{"formula": "Zr6SnBi2", "sg": "P-62m", "xc": "r2SCAN", "electron occupation of the 6s subshell per bismuth atom": 1.6, "E_F-referenced center of mass of the occupied Bi 6s partial DOS [eV]": -12.04, "electron occupation of the 6p subshell per bismuth atom": 3.6, "E_F-referenced center of mass of the occupied Bi 6p partial DOS [eV]": -3.78}
{"formula": "Co2PdGe2", "sg": "P4/mbm", "xc": "r2SCAN", "small-sphere absorption in water over the 400–700 nm range [μm²/μm³]": 16, "small-sphere absorption in water over the 700–1350 nm range [μm²/μm³]": 6.6}
{"formula": "BaSr2MgSe4", "sg": "Cmcm", "xc": "r²SCAN+rVV10", "stiffness matrix element C11 [GPa]": 84.4, "stiffness matrix element C12 [GPa]": 31.8, "stiffness matrix element C13 [GPa]": 22.5, "stiffness matrix element C22 [GPa]": 69.5, "stiffness matrix element C23 [GPa]": 26.1, "stiffness matrix element C33 [GPa]": 68.3}
{"formula": "YIrH3", "sg": "Cmcm", "xc": "r2SCAN", "calculated band gap with SOC [eV]": 0.00}
{"formula": "YSeS", "sg": "P2_1/c", "xc": "r2SCAN", "Y 4d PDOS at E_F (states/eV/Y atom)": 0.058, "Se 4p PDOS at E_F (states/eV/Se atom)": 0.10, "S 3p PDOS at E_F (states/eV/S atom)": 0.004}
{"formula": "PtRuO4", "sg": "Cmmm", "xc": "r2SCAN", "average Bader volume per Pt atom [Å³]": 12.3, "average Bader volume per Ru atom [Å³]": 10.7, "average Bader volume per O atom [Å³]": 10.3}
{"formula": "MgZn2As2", "sg": "P-3m1", "xc": "r2SCAN", "hole effective mass m_h* in the (001) plane [mₑ]": 0.65, "hole effective mass along c [mₑ]": 1.1}
{"formula": "Ag4Au5In", "sg": "P4/mmm", "xc": "r2SCAN", "plasma frequency ω_p [eV]": 7.67, "rms Fermi velocity ⟨v_F²⟩^(1/2) [×10⁵ m/s]": 11.5, "figure of merit ρ_0λ [×10⁻¹⁶ Ω m²]": 10.3, "smallest intraband plasma frequency [eV]": 7.65, "largest principal value of ω_p [eV]": 7.68, "resistivity–mean free path product along the best axis [×10⁻¹⁶ Ω m²]": 10.2}
{"formula": "NaGe2VO6", "sg": "C2/c", "xc": "HSE06", "calculated direct gap E_g^dir [eV]": 3.36}
{"formula": "K3Sc3USe8", "sg": "R-3m", "xc": "r²SCAN+rVV10", "on-site magnetic moment m_U [Bohr magnetons]": 1.95}
{"formula": "Y2Pd2Cu15", "sg": "R-3m", "xc": "r2SCAN", "Y 4d PDOS at E_F (states/eV/Y atom)": 0.62, "Pd 4d PDOS at E_F (states/eV/Pd atom)": 0.19, "Cu 3d PDOS at E_F (states/eV/Cu atom)": 0.10}
{"formula": "Ta5WAs2", "sg": "Immm", "xc": "r2SCAN", "Fermi-level density of states g(E_F) in the presence of SOC [per eV per atom]": 0.64}
{"formula": "Y2Pd2Sn", "sg": "P4/mbm", "xc": "r2SCAN", "zz component of the Y electric-field-gradient tensor in its principal axis system [×10²¹ V/m²]": 5.24, "asymmetry parameter of the electric field gradient at Y": 0.28, "zz component of the Pd electric-field-gradient tensor in its principal axis system [×10²¹ V/m²]": 13.1, "asymmetry parameter of the electric field gradient at Pd": 0.06, "absolute value of eQV_zz/h at the palladium nucleus [MHz]": 208, "highest Pd NQR frequency [MHz]": 62.5}
{"formula": "Fr2ZnF4", "sg": "I4/mmm", "xc": "r2SCAN", "average Bader volume per Fr atom [Å³]": 36.9, "average Bader volume per Zn atom [Å³]": 9.0, "average Bader volume per F atom [Å³]": 14.3}
{"formula": "Sr3MgZn", "sg": "Cmcm", "xc": "r2SCAN", "width of the hyperbolic region [eV]": 0.00, "absorptive part ε_2 of the interband dielectric function averaged from 800 to 2500 nm": 25}
{"formula": "Ru2AlP", "sg": "Cmcm", "xc": "r2SCAN", "ε_2^inter(3 eV)": 13, "ε_2^inter(5 eV)": 8.2}